compound  symmetry  system  method  remark  result
the gas-phase dissociation TaCl5(thf)⁻ → TaCl4(thf)⁻ + Cl  -  thf: tetrahydrofuran  ωB97M-V//ωB97X-D3(BJ)  not checked against measurements  dissociation energy at 0 K 4.47 eV
wurtzite Zn$_{0.67}$Mg$_{0.33}$O doped with Al (4.17% of cation sites), charge-compensated by cation vacancies (2.08% of cation sites)  -  σ = 0, monodomain, single SQS configuration, Zn$_{29}$Mg$_{16}$Al$_2$O$_{48}$  r2SCAN  the same calculation in r2SCAN+rVV10 missed its lab check  piezoelectric constant d33 15.0 pm/V; piezoelectric constant d31 -6.7 pm/V; piezoelectric constant d15 -10.3 pm/V; piezoelectric constant d33,f of a clamped film (along c) 7.74 pm/V
equilibrium [ZrCl$_4$(H$_2$O)$_2$](aq) + Cl⁻(aq) ⇌ [ZrCl$_5$(H$_2$O)]⁻(aq) + H$_2$O  -  -  r2SCAN-D4/SMD//B3LYP-D4 with no outer waters  the same calculation in ωB97M-V/SMD missed its lab check; the method's mean absolute error on like measurements is 8.8 log units  log10 of the binding constant at 25 °C 8.3
Y-substituted Al$_{0.67}$Sc$_{0.33}$N in the rocksalt structure (Y cation-site fraction 12.5%)  -  fully relaxed, single Al$_{26}$Sc$_{16}$Y$_6$N$_{48}$ SQS  r2SCAN+rVV10  -  effective coordination number of Al 5.5; mean bond length of Al 2.080 Å; effective coordination number of Sc 5.7; mean bond length of Sc 2.187 Å; effective coordination number of Y 5.8; mean bond length of Y 2.286 Å
Mo(110)-(2×1)-O (θ = 1/2, 3-fold hollow sites)  -  surface Mo atom (bonded to O and 10 Mo, and to O of the adsorbate; 1.1 Å below the adsorbate-free surface's top heavy atom) beside intact adsorbed MeSO3H, 0.89 nm⁻² coverage  PBEsol ΔSCF on r2SCAN+rVV10 geometries  its lab check passed, but had no case like this; at best metastable, as a reacted form is lower  core-level Mo 3d5/2 binding energy (from the Fermi level, calibrated to one measured line) 228.16 eV; core-level Mo 3d5/2 binding-energy shift (relative to the substrate's own line) 0.26 eV
bare WC(0001), ending in W  -  reaction Hf(NMe2)4 → Hf(NMe2)3* + NMe2* (Hf(NMe2)4 = tetrakis(dimethylamido)hafnium), 10 Pa gas pressure, 0.88 nm² cell  transition-state theory on rev-vdW-DF2//r2SCAN+rVV10  this method missed its lab check on sticking probabilities; crowded by its periodic images; the product can fall back, so it assumes a further step that takes 1 s; with estimated vibrations  log10 of the net rate per site in s⁻¹, ignoring competing reactions (150 °C) -7.4; log10 of the net rate per site in s⁻¹, ignoring competing reactions (250 °C) -6.0; log10 of the net rate per site in s⁻¹, ignoring competing reactions (350 °C) -5.1; log10 of the net rate per site in s⁻¹, ignoring competing reactions (450 °C) -4.5
an interstitial N2 molecule in amorphous In-Ga-Zn oxide (In:Ga:Zn = 1:1:2)  -  mean over sites beside voids, Fermi level at the conduction band minimum, against N2 gas  DD-PBE0  a learned potential made the glass; not checked against measurements; without dispersion  formation energy (charge 0) 1.09 eV
aqueous [Ce(C6H5O7)(H2O)6]  -  capped square antiprismatic, doublet, ligand bound by 1 alcohol OH and 2 carboxyl O, protonated at coordinated alcohol O; ligand, in any protonation state: citrate  ωB97M-V/SMD//B3LYP-D4 with no outer waters  -  intrinsic atomic orbital charge on Ce 1.40 e; intrinsic atomic orbital charge on the citrate ligand -2.23 e; mean intrinsic atomic orbital charge per water ligand 0.14 e; intrinsic atomic orbital charge on the most positive H 0.428 e; spin population on Ce 1.01
reaction Ru(EtCp)(dmpd)* → Ru(dmpd)* + (EtCp)* on Ru(0001) precovered with 7.5 O per nm²  -  1.59 nm² cell, dmpd: 2,4-dimethylpentadienyl  rev-vdW-DF2  this method missed its lab check on clean surfaces' barriers; DFT didn't follow the whole path; the clean surface's value is doubtful; it binds differently on the clean surface  energy of the transition state less that on the clean surface, both relative to the gas 0.63 eV
polar orthorhombic (Pca21) Hf0.5Zr0.5O2 with La on 6.25% of the cation sites, Al on 6.25% of the cation sites and compensating vacancies on 3.12% of the O sites  -  stress-free, one quasi-random Hf14Zr14La2Al2O62 cell, single domain, axis 1 the long one and 3 along the polarization as counted from fluorite  PBEsol  not checked against measurements; the polar phase is strongly distorted  piezoelectric constant d33 -3.1 pm/V; piezoelectric constant d31 2.8 pm/V; piezoelectric constant d32 -6.0 pm/V; piezoelectric constant d15 -1.4 pm/V; piezoelectric constant d24 16.1 pm/V; piezoelectric constant d33,f of a clamped film (along c) -4.37 pm/V
wurtzite GaN  P63mc  O on N's site next to a vacancy of Ga, charge 0, spin 1, about Cs symmetry, nucleus: Ga with 4 N at 1.88 to 1.99 Å, 4.68 Å from the atom with the most spin  r2SCAN on HSE06 geometries  the ground state is unsure; the isotropic part lacks core polarization; in a test radical the isotropic part was over 25% off the all-electron value  isotropic ⁶⁹Ga hyperfine coupling a -16.6 MHz; axial ⁶⁹Ga hyperfine coupling b (A∥ = a + 2b) 0.88 MHz
Zr(N(CH3)2)Cp adsorbed on Si-terminated ZrSi2(021) (axes c < a < b)  -  -  optB88-vdW//rev-vdW-DF2  the same calculation in rev-vdW-DF2 missed its lab check  formation energy (against Zr(s), CH4(g), NH3(g) and H2(g)) 3.83 eV
CH$_2$(ads) on (Co,Si)-terminated CoSi(100) with SiCl(ads) already present at 9.4 nm⁻²  -  supercell area of 1.17 nm²  rev-vdW-DF2  the layer rearranges into a higher form than its reference, and a lower one may exist  net Bader charge on the adsorbate -0.83 e; work function change on adsorption 0.09 eV; highest harmonic wavenumber of the adsorbate 3088 cm-1
gas-phase dissociative ionization e⁻ + BiMe2 → BiMe⁺ + CH3 + 2 e⁻  -  -  ωB97M-V//ωB97X-D3(BJ)  not checked against measurements  thermochemical threshold energy at 0 K 9.22 eV
bare Cu(111) versus amorphous Si3N4 with 4.3 NH2 and 4.3 NH per nm²  -  initial uptake of tetrakis(tert-butoxo)hafnium after the inhibitor acetylacetone (enol) (100 Pa; a layer with a one-molecule gap in each cell wherever it stays), precursor at 10 Pa  transition-state theory on optB88-vdW//r2SCAN+rVV10 (no better than guessing on published processes)  r2SCAN+rVV10 missed its lab check on sticking probabilities; first steps on ideal surfaces, not a film's selectivity; one patch of a glass that a learned potential made; the limits are for a further step that takes 1 s or no time; the slab has a lower form; this approach missed its lab check on selectivity; uptake on Cu(111) may be too high  lower limit of log10 of the uptake rate on Cu(111) over that on Si3N4 (150 °C) -0.5; lower limit of log10 of the uptake rate on Cu(111) over that on Si3N4 (250 °C) 28.1; lower limit of log10 of the uptake rate on Cu(111) over that on Si3N4 (350 °C) 22.2; upper limit of log10 of the uptake rate on Cu(111) over that on Si3N4 (150 °C) 36.7; upper limit of log10 of the uptake rate on Cu(111) over that on Si3N4 (250 °C) 31.1; upper limit of log10 of the uptake rate on Cu(111) over that on Si3N4 (350 °C) 26.6
gas-phase ligand exchange between MoO$_2$Br$_2$ and SiCl$_4$ to form MoO$_2$BrCl and SiBrCl$_3$  -  -  PBE0-D3(BJ)//ωB97X-D3(BJ)  not checked against measurements  activation enthalpy at 298 K (from separated reactants, singlet path) 118.9 kJ/mol
gas-phase dissociation ZrCp(OH)3⁻ → ZrCp(OH)2 + OH⁻  -  -  ωB97M-V//ωB97X-D3(BJ)  not checked against measurements; the ion is at best metastable  dissociation energy at 0 K 2.86 eV
AlNi  Pm$\bar{3}$m  vacancy-mediated migration of Ru, replacing nickel, with a nickel-site vacancy as its partner  optB86b-vdW on r2SCAN geometries  the same calculation in r2SCAN missed its lab check  activation energy of diffusion at a fixed vacancy concentration 3.26 eV
N_O defect in a-In-Ga-Zn-O with a cation ratio of In:Ga:Zn = 3:2:1  -  charge +1, as N bonded to an O, with O bonded to Zn at 2.00 Å, Ga at 2.01 Å, and N bonded to Ga at 2.01 Å, Zn at 2.03 Å, In at 2.20 Å  r2SCAN  a learned potential made the glass  O-N bond length 1.555 Å; highest harmonic wavenumber of the defect's atoms, with the host held 723 cm-1; Bader charge of that O -0.89 e; Bader charge of that N -0.91 e
In_Ti in TiSi$_2$(111) (C54 phase, Si-terminated, site depth 1.0 Å)  -  a < b < c setting, In relaxes off-site  rev-vdW-DF2  this method missed its lab check on pure metals; the clean surface is partly reconstructed  substitution energy (In taken from gaseous InH3 minus 3/2 H2, Ti returned to solid Ti) -0.01 eV; segregation energy (from the like site 4.7 Å deep, negative if this site is favored) -2.12 eV
monoclinic ZrO$_2$($\bar{1}$11), hydroxylated (4.5 bridging OH per nm²)  -  bis(ethylcyclopentadienyl)ruthenium adsorbed, surface cell area 1.33 nm²  transition-state theory on r2SCAN+rVV10  not checked against measurements  Arrhenius activation energy of molecular desorption (250 °C) 0.97 eV; log10 of the prefactor of molecular desorption in s⁻¹ (250 °C) 17.8; log10 of the rate constant of molecular desorption in s⁻¹ (150 °C) 6.1; log10 of the rate constant of molecular desorption in s⁻¹ (250 °C) 8.4; log10 of the rate constant of molecular desorption in s⁻¹ (350 °C) 9.9; log10 of the rate constant of molecular desorption in s⁻¹ (450 °C) 10.9
rutile TiO$_2$ supercell (8 formula units) containing 1 oxygen vacancy and 1 Ca substituting for Ti  -  lowest-energy config. found, stress = 0, SG Cm  PBEsol  not checked against measurements  lowest zone-center optical phonon (23-atom cell, no LO-TO splitting) 78 cm-1; highest zone-center optical phonon (23-atom cell, no LO-TO splitting) 855 cm-1
bare (110) face of tungsten  -  inhibitor layer of benzenethiol (bound by PhSH → C6H5* + S* + ½ H2), surface cell area 1.48 nm²  r2SCAN+rVV10  this method missed its lab check on layers' densities and losses; the first product reacted further; this form may be reached only by further steps  reaction energy per added molecule (from 0 to 0.7 per nm²) -5.91 eV; reaction energy per added molecule (from 0.7 to 1.3 per nm²) -6.06 eV; reaction energy per added molecule (from 1.3 to 2 per nm²) -4.98 eV; reaction energy per added molecule (from 2 to 2.7 per nm²) -2.78 eV
gaseous TaOCl3⁺  -  doublet, cation of: trichlorooxotantalum  ωB97X-D3(BJ)  -  largest Cl-Ta-O angle 109 degrees